## SrCa7 [Fm-3m], K substituting for Sr, 1 in 4
HSE12 results
density of states within about 0.4 eV of the Fermi level: 0.853 states/eV per atom

## LaFe2Si [R3m], neutral Si vacancy, 32-atom cell
GGA-PBEsol results
density of states within about 0.4 eV of the Fermi level: 0.909 states/eV per atom
spin polarisation near the Fermi level: 6.52 %
largest spin moment on one atom: 1.390 μB

## IrPtGe₂ [P2₁/m]
r2SCAN+SOC results
density of states within about 0.4 eV of the Fermi level: 0.185 states/eV per atom

## Sr₃ZrAl₂O₉ [P3̄m1], neutral oxygen vacancy defect (Vac_O) (next to 1 Al and 1 Zr), 45-atom supercell
HSE results
density of states within about 0.4 eV of the Fermi level: 0.308 states/eV per atom